crystal  symmetry  system  functional  remark  result
MgLu2O4  Fd-3m  -  DFT-PBEsol  -  m_h* (harmonic average over directions) 1.094 mₑ; Voigt–Reuss–Hill shear modulus 69.14 GPa; modulus of elasticity (Hill average) 176.8 GPa; elastic modulus C11 210.5 GPa; elastic modulus C12 94.53 GPa
FeAsSe  P2_1/c  -  DFT-r2SCAN  -  volume 15.7 Å3/atom
NbRuAl  Cmcm  on the lattice of ZrRuAl  AM05  -  density of states within about 0.2 eV of the Fermi energy 0.584 states/eV per atom
FeCu4S4  I-42m  at 4.5 GPa  PET-OMat-S (machine-learned potential)  without LO-TO splitting  ω_max(Γ) 361 1/cm
CoPS  P2_13  -  PBEsol+DMFT  -  largest screened d-shell local moment in the paramagnetic phase 0.043 Bohr magnetons; maximum short-time (τ = 0) d-shell moment 1.313 Bohr magnetons
Ga4N2PSb  Cm  -  DFT-PBEsol  -  volume 18.6 Å3/atom
In6N5P  P31m  -  PET-MAD-S 1.6+D3(BJ) (machine-learned potential)  -  Voigt–Reuss–Hill shear modulus 48.32 GPa; modulus of elasticity (Hill average) 128.3 GPa; elastic modulus C11 195.3 GPa; elastic modulus C12 94.79 GPa; elastic modulus C13 83.54 GPa; elastic modulus C33 205.9 GPa
InAl2N3  Imm2  -  DFT-PBEsol  -  volume 11.9 Å3/atom
Ti4Co7Ni  P2/m  at 10 GPa  HSE03  -  volume 11.3 Å3/atom
CdIrF6  R-3  -  SevenNet-l3i5 (machine-learned potential)  -  Voigt–Reuss–Hill shear modulus 8.17 GPa; modulus of elasticity (Hill average) 20.92 GPa; elastic modulus C11 22.99 GPa; elastic modulus C12 4.82 GPa; elastic modulus C13 16.81 GPa; elastic modulus C33 41.07 GPa
MnIr2  Cmmm  -  vdW-DF-C09  -  density of states within about 0.2 eV of the Fermi energy 0.987 states/eV per atom; spin polarization near the Fermi level 39.71 %; highest spin magnetic moment among all atomic sites 2.586 Bohr magnetons
Ti2MoAlN2  Imm2  external pressure of 12 GPa  HISS  -  calculated band gap 0.00 eV
ordered In0.2Al0.8P  R3m  -  GFN1-xTB (tight binding)  -  lowest zone-center optical phonon frequency (negative if imaginary) 42.94 1/cm
SnGe3  Cm  -  GFN1-xTB (tight binding)  -  volume 26.2 Å3/atom
ordered Cs0.75Rb0.25PbBr3  Pm  -  DFT-PBEsol  -  electron band mass 0.59 mₑ
Ti2Co  I4/mcm  at the lattice parameters of Zr2Co  MACE-MPA-0 (machine-learned potential)  -  lowest zone-center optical phonon frequency (negative if imaginary) -75.17 1/cm